Task: estimate the DFT (r2SCAN) result for orthorhombic K3PO4 (Pnma).
Answer: volume 16.8 Å³/atom

Q: What does DFT (r2SCAN) give for orthorhombic Ag2V3SbS6 (Amm2)?
A: The volume is 17.8 Å³/atom.

Task: estimate the DFT (r2SCAN) result for monoclinic Y-Pd-Sn compound YPd4Sn3 (Pm).
Answer: volume 19.4 Å³/atom

Task: estimate the DFT (r2SCAN) result for tetragonal Pt-Zn-Al compound Pt4ZnAl3 (I4/mmm).
Answer: volume 14.3 Å³/atom

Q: What does DFT (r2SCAN) give for cubic Mn-Ni-Pt-In compound MnNiPtIn (F-43m)?
A: The volume is 15.2 Å³/atom.

Q: What does r2SCAN+rVV10 give for B4P2Br4 (P21/c)?
A: The volume is 24.3 Å³/atom.

Q: What does DFT (r2SCAN) give for tetragonal Hf-Nb-Pd compound HfNb2Pd9 (I4/mmm)?
A: The volume is 15.5 Å³/atom.

Task: estimate the DFT (r2SCAN) result for tetragonal Mg-Ni-Cu compound Mg2Ni2Cu (P4/mbm).
Answer: volume 14.2 Å³/atom

Q: What does r2SCAN+rVV10 give for RbAgCuBr6 (Cm)?
A: The volume is 29.2 Å³/atom.

Task: estimate the DFT (r2SCAN) result for tetragonal Pd-Cu-Au compound Pd4CuAu3 (I4/mmm).
Answer: volume 15.5 Å³/atom

Task: estimate the r2SCAN+U result for FeTiAsO6 (P-31c).
Answer: volume 10.0 Å³/atom

Task: estimate the DFT (r2SCAN) result for trigonal holmium lutetium nitride HoLu2N3 (P-3m1).
Answer: volume 13.6 Å³/atom

Q: What does DFT (r2SCAN) give for orthorhombic yttrium germanide Y2Ge9 (Pmmn)?
A: The volume is 20.7 Å³/atom.

Q: What does DFT (r2SCAN) give for orthorhombic strontium palladium oxide SrPdO3 (C2221)?
A: The volume is 13.0 Å³/atom.

Q: What does DFT (r2SCAN) give for tetragonal W-Pd-Pt compound WPd3Pt4 (I4/mmm)?
A: The volume is 15.2 Å³/atom.

Q: What does r2SCAN+rVV10 give for K4HfSe4 (P42/nmc)?
A: The volume is 34.0 Å³/atom.